monoclinic Rb2IrO2F4 (C2/m), substitutional S on the O site, 1 in 8 by r2SCAN => substitution energy 1.95 eV
IrBiO4, (001) surface slab, about 7 Å thick (on the ordered crystal's own axes) by HSE06 => work function 5.58 eV
monoclinic La3Ag4Sn2Ge2(110) (C2/m), 12.9 Å film by r2SCAN => calculated band gap 0.00 eV
monoclinic Ag2SnSe2Te (Cm), substitutional Bi on the Te site, 1 in 6 by HSE06 => calculated widest gap near the Fermi level 0.407 eV, calculated gap between filled and empty levels 0.000 eV
orthorhombic SrAu2SnS4 (I222) by HSE06 => calculated band gap 1.85 eV
rhombohedral B4PAs2Sb (R3m), neutral As monovacancy (site 1 of 2), 32-atom cell by r2SCAN (remark: doubtful: the cell, or its vacuum, may be too small for this result) => calculated widest gap near the Fermi level 0.913 eV, calculated gap between filled and empty levels 0.913 eV
NbW3S6Te2 (P3m1), Cl substituting for S (site 2 of 6), 1 in 18 by rVV10 => substitution energy 0.50 eV
PuRuB4 (Cmmm), Sc substituting for Pu, 1 in 4 by LDA (remark: not the ground state) => density of states within about 0.4 eV of the Fermi level 0.744 states/eV per atom, spin polarisation near the Fermi level 63.51 %, net spin moment of the cell 13.21 μB, largest spin moment on one atom 4.030 μB
SnGe4C (I-4m2), (100) surface, 7.6 Å film, hydrogen-capped by r2SCAN => density of states within about 0.2 eV of the Fermi level 0.038 states/eV per atom, surface energy relative to the bulk and H2 molecules -0.238 J/m²
monoclinic Rb2SnZn2Te4(010) (C2/m), 8.9 Å film by HSE06 => calculated smallest direct gap 1.730 eV
tetragonal Tl2HgSnTe4(100) (I-42m), 8.4 Å film by HSE06 => mean distance to the nearest neighbour 2.928 Å, distance between the film's outermost nuclei 7.431 Å, shortest distance between two atoms 2.750 Å
cubic Cs2NaCrF6 (Fm-3m) by revPBE0 => calculated widest gap near the Fermi level 6.609 eV, calculated gap between filled and empty levels 6.609 eV, largest spin moment on one atom 2.602 μB
Cs2TiBr5I (I4mm), (100) surface, 15.3 Å film by LDA => ionization potential 6.27 eV
Mg5Zr4 (I4/mmm), (110) surface, 13.9 Å film by r2SCAN => mean distance to the nearest neighbour 3.069 Å, distance between the film's outermost nuclei 11.56 Å, shortest distance between two atoms 3.003 Å
tetragonal Ti2NbWCo2 (I4/mmm) by optB88-vdW (remark: doubtful: it includes the strain energy of another functional's geometry) => energy of mixing from Ti3WCo2 and Nb3WCo2 in the P4/mmm structure -18.37 meV/atom
orthorhombic VMo3Ru12 (Imm2) by HSE06 => calculated band gap 0.00 eV
Pt6Ga8Ge (R-3) by r2SCAN => volume 16.5 Å³ per atom
rhombohedral Sr4N2HBr (R-3m), neutral H monovacancy, 32-atom cell, from the pure elements by PET-OMat-S (machine-learned potential) => formation energy 1.11 eV
orthorhombic InGeI3 (Cmcm), neutral In monovacancy, 30-atom cell, from the pure elements by HSE06 (remark: doubtful: it includes the strain energy of another functional's geometry) => formation energy 1.48 eV
orthorhombic Mg3IrCu(110) (Cmcm), 8.6 Å film by r2SCAN => mean distance to the nearest neighbour 2.587 Å, distance between the film's outermost nuclei 8.496 Å, shortest distance between two atoms 2.520 Å
monoclinic Sn3Si3Ge8 (Cm) by TM => calculated band gap 0.00 eV
Ti4SiC2Sb (P-6m2), (11-20) surface, 6.2 Å film by HSE06 (remark: doubtful: it includes the strain energy of another functional's geometry) => surface energy 1.99 J/m²
LuSn2, (001) surface slab, about 8 Å thick, with Sc for the outermost Lu by r²SCAN+SOC => work function 4.09 eV
tetragonal Ba3In2O4S2(101) (I4/mmm), 8.4 Å film by HSE06 => ionization potential 5.19 eV
monoclinic ZnN6 (C2), substitutional Ge on the N site (site 6 of 8), 1 in 48 by DD-RSH-CAM => calculated widest gap near the Fermi level 4.061 eV, calculated gap between filled and empty levels 4.061 eV, net spin moment of the cell 1 μB, largest spin moment on one atom 0.257 μB
epsilon-Co3N, substitutional S on the N site, 1 in 6 by HSE06 (remark: doubtful: it includes the strain energy of another functional's geometry) => substitution energy -1.10 eV
CoPt4Ni4 (I4/mmm), (100) surface, 7.9 Å film by HISS => density of states within about 0.2 eV of the Fermi level 0.236 states/eV per atom, spin polarisation near the Fermi level -10.14 %, largest spin moment on one atom 2.517 μB
FrCrSe2, (11-20) surface slab, about 8 Å thick (on the ordered crystal's own axes), with Cs for the outermost Fr by r2SCAN => electron affinity 2.81 eV
rhombohedral Fe6Si (R-3m), substitutional Cr on the Fe site (next to 8 Fe), 1 in 24 by PBEsol+DMFT => largest lasting moment of a d shell in the paramagnet 2.206 μB, largest instantaneous moment of a d shell 2.536 μB
cubic Np3Se4 (I-43d), neutral Np monovacancy, 28-atom cell, Np-rich by MACE-MPA-0 (machine-learned potential) => formation energy 1.13 eV
rhombohedral Zr3TaC2N2 (R-3m), neutral C monovacancy, 32-atom cell, from the pure elements by r2SCAN => formation energy 1.44 eV
monoclinic Ba2SnTe3(001) (C2/c), 18.1 Å film by r²SCAN+SOC (remark: doubtful: it includes the strain energy of another functional's geometry) => surface energy 0.30 J/m²